{"formula": "Al(N(CH3)2)(C2H5) on the Al-terminated Al3Ti(110) surface", "xc": "rev-vdW-DF2", "d(Al_ads–Ti_surf), shortest [Å]": 2.72, "shortest bond between an Al atom of the adsorbate and an Al atom of the surface [Å]": 2.83, "d(N_ads–Al_surf), shortest [Å]": 2.00, "Al-C bond length of the adsorbed species [Å]": 2.00, "d_C–C of the adsorbed species [Å]": 1.54, "Al-N bond length of the adsorbed species [Å]": 2.00}
{"formula": "Al(CH3)I2 on Al-terminated gamma-TiAl(110)", "xc": "rev-vdW-DF2", "remark": "some starts fell apart, so it may be short-lived", "d(Al_ads–Ti_surf), shortest [Å]": 2.76, "shortest bond between an Al atom of the adsorbate and an Al atom of the surface [Å]": 2.92, "d(I_ads–Al_surf), shortest [Å]": 2.71, "Al-C bond length of the adsorbed species [Å]": 1.98, "C-H bond length of the adsorbed species [Å]": 1.10, "Al-I bond length of the adsorbed species [Å]": 2.93}